Simulation summary

We ran DFT-PBEsol on a Ni3 Sb2 Sn2(010) slab (space group Cm) (4.0 Å film) and found that its specific surface energy is 1.02 J/m2.
When the (010) surface of YZr5N6 (space group C2/m) (14.6 Å film) is calculated with DFT-PBEsol, the specific surface energy is 3.05 J/m2.
When a scheelite-type HfGeO4(101) slab (13.2 Å film) is calculated with r²SCAN+rVV10, the specific surface energy is 2.05 J/m2.
We ran hybrid DFT (HSE06) on an In1 Nb1 S2(11-20) slab (space group P-6m2) (9.8 Å film) (remark: doubtful: it includes the strain energy of another functional's geometry) and found that its specific surface energy is 1.08 J/m2.
When a C1 N3 Nb2 V2(11-20) slab (space group P3m1) (4.3 Å film) is calculated with SevenNet-l3i5 (machine-learned potential), the specific surface energy is 2.06 J/m2.
When the (100) surface of VSiSb (space group P4/nmm) (5.3 Å film) is calculated with HSE12s (remark: doubtful: it includes the strain energy of another functional's geometry), the specific surface energy is 1.25 J/m2.
When an Ag2 Ba4 Pt1(110) slab (space group C2/m) (13.5 Å film) is calculated with DFT-PBEsol, the specific surface energy is 0.57 J/m2.
When the (11-20) surface of Ti6Ta2Mo (space group P-3) (11.8 Å film) is calculated with hybrid DFT (HSE06) (remark: doubtful: it includes the strain energy of another functional's geometry), the specific surface energy is 2.40 J/m2.
When a B4 Mo1 V2(100) slab (space group Immm) (7.5 Å film) is calculated with HSE12s (remark: doubtful: it includes the strain energy of another functional's geometry), the specific surface energy is 3.79 J/m2.
We ran DFT-PBEsol on an In1 Nb3(110) slab (space group P4/mmm) (12.0 Å film) and found that its specific surface energy is 1.99 J/m2.
We ran hybrid DFT (HSE06) on the (110) surface of Hf2PdCu (space group P4/mmm) (6.9 Å film) (remark: doubtful: it includes the strain energy of another functional's geometry) and found that its specific surface energy is 1.78 J/m2.
We ran PET-MAD-S 1.6 (machine-learned potential) on a N2 Sc1 Y1(010) slab (space group C2/m) (5.0 Å film) and found that its specific surface energy is 2.77 J/m2.
We ran PET-OMat-S (machine-learned potential) on a Mo8 Nb1 W2(100) slab (space group C2/m) (5.6 Å film) and found that its specific surface energy is 3.35 J/m2.
When a Cr1 W1(110) slab (space group Pm-3m) (8.5 Å film) is calculated with DFT (r2SCAN), the specific surface energy is 3.56 J/m2.
When a Sn1 V5(100) slab (space group Cmmm) (8.7 Å film) is calculated with DFT-PBEsol, the specific surface energy is 2.33 J/m2.
When the (010) surface of LaPdAuSn2 (space group P21/m) (4.6 Å film) is calculated with hybrid DFT (HSE06) (remark: doubtful: it includes the strain energy of another functional's geometry), the specific surface energy is 0.93 J/m2.
When an In3 Sc1 Se6 Y2(010) slab (space group C2/m) (18.0 Å film) is calculated with DFT-PBEsol, the specific surface energy is 0.67 J/m2.
We ran MACE-MPA-0 (machine-learned potential) on the (10-10) surface of Mg2Ga (space group R32) (9.2 Å film) and found that its specific surface energy is 0.62 J/m2.
When an Ag1 Au1 Zr4(110) slab (space group P4/mmm) (9.2 Å film) is calculated with DFT (r2SCAN), the specific surface energy is 1.83 J/m2.
We ran SevenNet-l3i5 (machine-learned potential) on a Cu3 Ni1 Pt2(100) slab (space group C2/m) (15.6 Å film) and found that its specific surface energy is 1.88 J/m2.
When the (100) surface of BaMnAs2O8 (space group C2/m) (12.1 Å film) is calculated with SevenNet-0 (machine-learned potential) (remark: not the ground state), the specific surface energy is 1.24 J/m2.
We ran DFT-PBEsol on an ordered Mg0.5Zn0.5S(11-20) slab (space group P3m1) (5.8 Å film) and found that its specific surface energy is 0.54 J/m2.
We ran mBEEF on an Al2 La3 Mg1(110) slab (space group P4/mmm) (7.9 Å film) (remark: doubtful: it includes the strain energy of another functional's geometry) and found that its specific surface energy is 0.84 J/m2.
When the (110) surface of TiAuAl (space group I4mm) (6.2 Å film) is calculated with EAM (force field), the specific surface energy is 1.06 J/m2.